Calculated properties

compound & theory & remark & result \\
\hline
individual Ti atom on an uncovered TiC(100) substrate & r²SCAN+rVV10 & - & distance to the nearest C atom (at its lowest site) 2.08 Å; height above the clean surface's outermost atom (at its lowest site) 1.73 Å; Bader charge (at its lowest site) 1.06 e; magnitude of its Hirshfeld spin moment (at its lowest site) 1.45 μB \\
individual Rh atom on an uncovered TaC(100) substrate & r²SCAN+rVV10 & - & distance to the nearest C atom (at the easiest hop's saddle) 2.23 Å; height above the clean surface's outermost atom (at the easiest hop's saddle) 1.63 Å; Bader charge (at the easiest hop's saddle) -0.25 e; magnitude of its Hirshfeld spin moment (at the easiest hop's saddle) 0.00 μB \\
Ag/graphene (single adatom) & r²SCAN+rVV10 & - & distance to the nearest C atom (at its lowest site) 2.73 Å; height above the clean surface's outermost atom (at its lowest site) 2.74 Å; Bader charge (at its lowest site) 0.02 e; magnitude of its Hirshfeld spin moment (at its lowest site) 0.85 μB \\
Co self-adatom on Co(0001) in the presence of 0.25 ML C & RPBE & the added element's arrangement is assumed & distance to the nearest C atom (at its lowest site) 1.79 Å; height above the clean surface's outermost atom (at its lowest site) 1.00 Å; Bader charge (at its lowest site) 0.52 e; magnitude of its Hirshfeld spin moment (at its lowest site) 0.77 μB \\